r2SCAN run on Ba5Si8O21 (C2/c, No. 15), neutral V_Ba defect, 8f site at (0.11, 0.48, 0.44), Ba-rich conditions finished: formation enthalpy = 11.2 eV
r2SCAN run on zircon-type TaBO4, neutral V_B defect, μ_B at the B-rich limit finished: formation enthalpy = 11.3 eV
r2SCAN+rVV10 run on CdZnSe2 (I-42d), neutral Se vacancy, Se-rich finished: formation enthalpy = 3.2 eV
r2SCAN run on Rh2(SO4)3 (R-3, No. 148), neutral V_S defect, μ_S at the S-rich limit finished: formation enthalpy = 7.2 eV
r2SCAN run on Bi3SbO7 (P-1, No. 2), neutral V_Bi defect, Bi-rich chemical potentials, position 2i, (x, y, z) = (0.26, 0.5, 0.88) finished: formation enthalpy = 5.3 eV
r2SCAN run on monoclinic Gd2Mo3O12, neutral V_O defect, 8f site at (0.11, 0.21, 0.41), O-rich conditions finished: formation enthalpy = 4.3 eV
r2SCAN run on Sn3(PO4)F3 (R3, No. 146), neutral V_F defect, μ_F at the F-rich limit finished: formation enthalpy = 4.9 eV
r2SCAN run on Ba2ZrSnO6 (Fm-3m, No. 225), neutral V_Ba defect, μ_Ba at the Ba-rich limit finished: formation enthalpy = 9.7 eV
r2SCAN run on SrPdIn2 (Cmcm, No. 63), neutral V_Pd defect, μ_Pd at the Pd-rich limit finished: formation enthalpy = 1.6 eV
r2SCAN run on InHf3N2 (P6_3/mmc, No. 194), neutral V_In defect, μ_In at the In-rich limit finished: formation enthalpy = 3.0 eV
r2SCAN run on Ba8RhPd5 (I-4), neutral Pd vacancy, site 8g at 0.12 0.25 0.62, Pd-rich finished: formation enthalpy = 0.9 eV
r2SCAN run on B3 MgS, neutral V_Mg defect, μ_Mg at the Mg-rich limit finished: formation enthalpy = 6.8 eV
r2SCAN run on CrP4 (C2/c), neutral Cr vacancy, Cr-rich finished: formation enthalpy = 2.5 eV
r2SCAN run on NdMg2Pd9 (P4/mmm, No. 123), neutral V_Nd defect, μ_Nd at the Nd-rich limit finished: formation enthalpy = 4.6 eV
r2SCAN run on SrRuO4 (I41/a), neutral Ru vacancy, Ru-rich finished: formation enthalpy = 6.2 eV
r2SCAN run on Bi2(CO3)3 (I2_13, No. 199), neutral V_C defect, μ_C at the C-rich limit finished: formation enthalpy = 6.2 eV
r2SCAN run on Ba3TiO5 (I4/mcm, No. 140), neutral V_O defect, Wyckoff position 4c at (0, 0, 0), O-rich limit finished: formation enthalpy = 6.2 eV
r2SCAN run on ordered Ba0.2Sr0.8O (C2/m, No. 12), neutral V_Sr defect, Sr-rich chemical potentials, position 4i, (x, y, z) = (0.2, 0, 0.8) finished: formation enthalpy = 7.9 eV
r2SCAN+rVV10 run on Sc2GeTe4 (C2/m, No. 12), neutral V_Te defect, Te-rich chemical potentials, position 4i, (x, y, z) = (0.12, 0, 0.46) finished: formation enthalpy = 2.9 eV
r2SCAN run on Gd5Ru2O12 (C2/m), neutral Ru vacancy, Ru-rich finished: formation enthalpy = 5.9 eV
r2SCAN run on La2Mo3O12 (P-42_1m, No. 113), neutral V_Mo defect, in the molybdenum-rich limit, 4e position at fractional coordinates 0.21, 0.71, 0.64 finished: formation enthalpy = 11.5 eV
r2SCAN+rVV10 run on BiIn3S6 (P2_1/m, No. 11), neutral V_S defect, in the sulfur-rich limit, 2e position at fractional coordinates 0.15, 0.25, 0.11 finished: formation enthalpy = 1.9 eV
r2SCAN+rVV10 run on CdIn4As4Se (R3m), neutral Se vacancy, Se-rich finished: formation enthalpy = 2.9 eV
r2SCAN+U run on A-phase VO2 (P4/ncc, No. 130), neutral Vac_O defect, 16g site at (0.09, 0.09, 0.38), under O-rich conditions finished: formation enthalpy = 4.0 eV
r2SCAN run on Ag3SnP7 (P2_1/m, No. 11), neutral V_Ag defect, in the silver-rich limit, 2e position at fractional coordinates 0.07, 0.25, 0.33 finished: formation enthalpy = 1.0 eV
r2SCAN run on Ca2CuZn2P3 (P6_3/mmc, No. 194), neutral V_Cu defect, μ_Cu at the Cu-rich limit finished: formation enthalpy = 0.3 eV
r2SCAN run on wurtz-stannite AgCd2GaS4, neutral V_Cd defect, μ_Cd at the Cd-rich limit finished: formation enthalpy = 3.9 eV
r2SCAN run on γ-Cu3Sn (Fm-3m, No. 225), neutral V_Cu defect, Wyckoff position 8c at (0.25, 0.25, 0.25), Cu-rich limit (remark: Another defect let the crystal relax to a form that is 14 meV per atom lower, so the crystal is unstable at 0 K, and these numbers are for the undistorted form) finished: formation enthalpy = -0.7 eV
r2SCAN+rVV10 run on Ag2CdSnSe2S2 (Fmm2, No. 42), neutral V_S defect, μ_S at the S-rich limit finished: formation enthalpy = 1.7 eV
r2SCAN run on CaFe2O4-type SrY2O4, neutral V_Sr defect, μ_Sr at the Sr-rich limit finished: formation enthalpy = 8.4 eV
r2SCAN run on Sc3Ni2Si3 (Cmcm, No. 63), neutral V_Si defect, 8f site at (0, 0.12, 0.04), Si-rich conditions finished: formation enthalpy = 2.9 eV
r2SCAN run on BaIn6 (P4/nbm, No. 125), neutral V_In defect, 4g site at (0.25, 0.25, 0.16), under In-rich conditions (remark: Another defect let the crystal relax to a form that is 5 meV per atom lower, so the crystal may be unstable, though in a metal so small a gain may come from the sampling of k-points) finished: formation enthalpy = 0.7 eV